Computed values

r²SCAN+U gives LiMn₃O₄ (Immm) (remark: the magnetic order is undecided) a magnetic moment of 0.00 μB/atom. r2SCAN predicts that TiH₃ (P6₃/mmc) has a magnetic moment of 0.00 μB/atom. vdW-DF3-opt2 gives Er₂AuCl₇ (C2) (remark: 4f moments left out) a magnetic moment of 0.00 μB/atom. r2SCAN predicts that Mn5Ir2PtN (P4/mmm) has a magnetic moment of 0.00 μB/atom. r²SCAN+rVV10 predicts that RbCu₂TaSe₄ (Ama2) has a magnetic moment of 0.00 μB/atom. r2SCAN predicts that Na₂BC₃N₃ (P6̄2m) has a magnetic moment of 0.00 μB/atom. r2SCAN gives SrTi₂O₂F₄ (I4/mmm) (remark: the magnetic order is undecided) a magnetic moment of 0.11 μB/atom. r²SCAN+U predicts that CoScO₃ perovskite has a magnetic moment of 0.00 μB/atom. PBE gives Ba₂CdSb₂ (Cmc2₁) a magnetic moment of 0.00 μB/atom. r2SCAN gives BaHg2 (P6/mmm) a magnetic moment of 0.00 μB/atom. r²SCAN+rVV10 gives CaZrF₆ (P2₁/m) a magnetic moment of 0.00 μB/atom. r²SCAN+U+rVV10 gives KNiFeCl₆ (P2₁/m) a magnetic moment of 0.00 μB/atom. r2SCAN gives CsSnF₃ (Pnma) a magnetic moment of 0.00 μB/atom. PBE predicts that CuPN₂ (P4₂/mmc) has a magnetic moment of 0.00 μB/atom. PBE gives SbBO₃ (I4₁) a magnetic moment of 0.00 μB/atom. LDA predicts that Cs₄Al₃F₁₃ (P4/mmm) has a magnetic moment of 0.00 μB/atom. r2SCAN gives CuTi₃S₆ (R3̄) a magnetic moment of 0.00 μB/atom. r²SCAN+rVV10 predicts that La₄NiMn₃O₁₂ (R3̄) has a magnetic moment of 0.65 μB/atom. PBE predicts that K₂NiTe₂ (Immm) has a magnetic moment of 0.00 μB/atom. HSE06 predicts that SrLu₂O₂F₄ (P3̄m1) has a magnetic moment of 0.00 μB/atom. r²SCAN+rVV10 gives MnRh₃S₆ (P2₁) (remark: the magnetic order is undecided) a magnetic moment of 0.00 μB/atom. r2SCAN gives LuCu₂ScS₄ (Pmc2₁) a magnetic moment of 0.00 μB/atom. r2SCAN gives Gd2MgTiO6 (P21/c) a magnetic moment of 0.00 μB/atom. PBE predicts that NdPtSb (F4̄3m) (remark: 4f moments left out) has a magnetic moment of 0.00 μB/atom. PBEsol gives Si₇O₂N₇H₃ (P1) a magnetic moment of 0.00 μB/atom. r2SCAN predicts that MgRh₄As₂ (P4₂/mnm) has a magnetic moment of 0.00 μB/atom. r2SCAN predicts that Mn₃Pd₃Ge₂ (P6̄2m) has a magnetic moment of 1.50 μB/atom. r2SCAN predicts that Ca₂MnSbO₆ (P2₁/m) has a magnetic moment of 0.00 μB/atom. HSE06 gives Ba₂ZrTiO₆ (Fm3̄m) a magnetic moment of 0.00 μB/atom. r2SCAN predicts that NaBeAs (P213) has a magnetic moment of 0.00 μB/atom. PBE predicts that Y₃Au₂ (P4/mbm) has a magnetic moment of 0.00 μB/atom. r2SCAN gives Cu₄S₅ (P6₃/mmc) a magnetic moment of 0.00 μB/atom.